[PET-OMat-S (machine-learned potential)] Ga₂CoRu (P4/mmm): lowest optical phonon at the zone centre (negative if imaginary) = 101.4 cm⁻¹
[r2SCAN] ZnBaBO₃F (P6̄): lowest optical phonon at the zone centre (negative if imaginary) = 119.0 cm⁻¹, mean electronic relative permittivity = 2.900, long-wavelength refractive index (mean over directions) = 1.703, birefringence (extraordinary less ordinary index) = -0.045
[PET-OMat-S (machine-learned potential)] Ge3Sn3C2 (Cm): lowest optical phonon at the zone centre (negative if imaginary) = 42.51 cm⁻¹
[PBEsol] HfPt2Si2 (I4/mmm): lowest optical phonon at the zone centre (negative if imaginary) = -70.15 cm⁻¹
[PBEsol] TaS (I41md): lowest optical phonon at the zone centre (negative if imaginary) = 120.7 cm⁻¹, resistivity from phonons at 300 K (in the basal plane) = 27.76 μΩ cm, resistivity from phonons at 300 K (along c) = 60.26 μΩ cm, electron-phonon coupling constant λ = 0.845, electrons' mean free path at 300 K = 3.316 nm
[PBEsol] In₂B₂N₃As (Pmm2): lowest optical phonon at the zone centre (negative if imaginary) = -186.2 cm⁻¹
[PBEsol] NiCaCN (P4/nmm): lowest optical phonon at the zone centre (negative if imaginary) = 149.4 cm⁻¹, resistivity from phonons at 300 K (in the basal plane) = 36.66 μΩ cm, resistivity from phonons at 300 K (along c) = 58.62 μΩ cm, electron-phonon coupling constant λ = 0.383, electrons' mean free path at 300 K = 4.633 nm
[r2SCAN] Bi₂Ba₃O₅Se (P4/mmm), lattice fixed to that of Ba₃In₂O₅Se: lowest optical phonon at the zone centre (negative if imaginary) = 35.38 cm⁻¹
[r²SCAN+D3(BJ)] BTe (Fmm2): lowest optical phonon at the zone centre (negative if imaginary) = 86.51 cm⁻¹
[PET-MAD-S 1.6+D3(BJ) (machine-learned potential)] In2Ga6Se7S (P3m1), +0.5% biaxial strain in the (0001) plane: lowest optical phonon at the zone centre (negative if imaginary) = 12.57 cm⁻¹
[vdW-DF] ZnCuBa₂ (R3m): lowest optical phonon at the zone centre (negative if imaginary) = 49.26 cm⁻¹
[r2SCAN] Zr2Ir (I4/mmm): lowest optical phonon at the zone centre (negative if imaginary) = 119.9 cm⁻¹, resistivity from phonons at 300 K (in the basal plane) = 34.50 μΩ cm, resistivity from phonons at 300 K (along c) = 35.27 μΩ cm, electrons' mean free path at 300 K = 4.823 nm
[SevenNet-0+D3(BJ) (machine-learned potential)] NbZr₂ScO₈ (I4̄): lowest optical phonon at the zone centre (negative if imaginary) = 91.91 cm⁻¹
[PET-OMat-S (machine-learned potential)] BiCdS₂I (C2/m), lattice fixed to that of MgBiS₂I: lowest optical phonon at the zone centre (negative if imaginary) = 27.31 cm⁻¹
[EAM (force field)] AuTi₃ (P4/mmm) (remark: doubtful: it relaxed to a cell whose proportions differ from the given one's by over 8%): lowest optical phonon at the zone centre (negative if imaginary) = 79.36 cm⁻¹
[EAM (force field)] AlNi₂Pd (P4/mmm): lowest optical phonon at the zone centre (negative if imaginary) = 126.9 cm⁻¹